Calculated properties

1. a-SiO2 with a surface Si-CH3 concentration of 4.1 × 10¹⁴ cm⁻², etch step (*O)2Si(CH3)2 + HCl(g) → (*O)2SiCl(CH3) + CH4(g) (HCl replacing CH3), Si center, neighbors before reaction O (1.64 Å), O (1.65 Å), C (1.84 Å) and C (1.85 Å), scission of the 1.84 Å bond, 1.45 nm² cell: HSE06-D3(BJ)//r2SCAN+rVV10 (remark: r2SCAN+rVV10 missed its lab check on barriers; may include the release of crowding strain; one patch of a glass that a learned potential made; one site of one small amorphous model) reaction barrier measured from the adsorbed initial state 1.88 eV, relative TS energy (separated reactants = 0) 1.55 eV, reverse activation barrier with respect to the adsorbed final state 3.07 eV